crystal, space group, system, functional, remark, result, lab value
Fe2Si, "P63/mmc, hexagonal", -, LDA, -, D(E) averaged from about 0.2 eV below to about 0.2 eV above E_F 1.318 states/eV per atom; near-E_F spin polarization -31.37 %; largest local magnetic moment (spin contribution) 1.677 μB, -
NNbTa, "P3m1, trigonal", -, PBE, -, D(E) averaged from about 0.2 eV below to about 0.2 eV above E_F 0.398 states/eV per atom; average v_F 6.170 10⁵ m/s, -
fcc Ag, -, pressure: 3 GPa, PBEsol, -, D(E) averaged from about 0.2 eV below to about 0.2 eV above E_F 0.258 states/eV per atom; average v_F 14.33 10⁵ m/s; temperature of fusion (T_fus) 1365 K, Ag (Fm-3m) at ambient pressure: melting point = 960 °C (99.99% pure)
Ni2OS, "P-6m2, hexagonal", pressure: 10 GPa, AM05, -, D(E) averaged from about 0.2 eV below to about 0.2 eV above E_F 0.519 states/eV per atom, -
tetragonal Si2W, "I4/mmm, tetragonal", "-1.5% equibiaxial strain in (001), other strain components zero", LDA, -, D(E) averaged from about 0.2 eV below to about 0.2 eV above E_F 0.088 states/eV per atom, -
melonite (NiTe2), -, -, LDA, -, D(E) averaged from about 0.2 eV below to about 0.2 eV above E_F 0.527 states/eV per atom; average v_F 6.304 10⁵ m/s, -
Al4C2Sn, "R3m, rhombohedral", pressure: 8 GPa, r2SCAN+rVV10, -, D(E) averaged from about 0.2 eV below to about 0.2 eV above E_F 0.218 states/eV per atom, -
Cu3Ni3Sn2, "R-3m, rhombohedral", pressure: 10 GPa, r2SCAN, -, D(E) averaged from about 0.2 eV below to about 0.2 eV above E_F 0.387 states/eV per atom, -
AgNiAsCl, R3m, -, PBE+rVV10L, -, D(E) averaged from about 0.2 eV below to about 0.2 eV above E_F 0.714 states/eV per atom; average v_F 2.576 10⁵ m/s, -
TiMo, Pm-3m, on the lattice of WMo, r2SCAN, -, D(E) averaged from about 0.2 eV below to about 0.2 eV above E_F 1.729 states/eV per atom; average v_F 4.238 10⁵ m/s, -
RuCuAl4, I422, -, PBE, -, D(E) averaged from about 0.2 eV below to about 0.2 eV above E_F 0.512 states/eV per atom, -
BaMn2O6Sn, "P4/mmm, tetragonal", pressure: 1.5 GPa, LDA, -, D(E) averaged from about 0.2 eV below to about 0.2 eV above E_F 0.261 states/eV per atom; near-E_F spin polarization 50.27 %; largest local magnetic moment (spin contribution) 2.747 μB, -
K2CoPdF6, P4/mmm, on the lattice of K2CoNiF6, PBEsol, "doubtful: a missing or small moment may come from starting with too little spin, or none", D(E) averaged from about 0.2 eV below to about 0.2 eV above E_F 0.574 states/eV per atom; near-E_F spin polarization -74.56 %, -
rock-salt CTa, "Fm-3m, cubic", -, SCAN, -, D(E) averaged from about 0.2 eV below to about 0.2 eV above E_F 0.300 states/eV per atom; average v_F 10.05 10⁵ m/s; Voigt–Reuss–Hill shear modulus 231.1 GPa; E_VRH 568.1 GPa; c11 766.9 GPa; c12 140.7 GPa, "shear modulus = 220 GPa (B1, 300 K), Young's modulus = 560 GPa, C11 = 550 GPa (B1, single crystal, neutron data), C12 = 150 GPa (B1, single crystal, neutron data)"
FeCo2Pt, P2/m, +3.38% shear strain between [010] and [100], PBEsol, -, D(E) averaged from about 0.2 eV below to about 0.2 eV above E_F 0.916 states/eV per atom; average v_F 2.955 10⁵ m/s; near-E_F spin polarization -59.78 %; largest local magnetic moment (spin contribution) 2.660 μB; strain energy 5.499 meV per atom; shear stress σ_s 4.283 GPa, -
NbTe4W, "P-6m2, hexagonal", -0.5% uniaxial deformation along [1-100], PBE, -, D(E) averaged from about 0.2 eV below to about 0.2 eV above E_F 0.549 states/eV per atom, -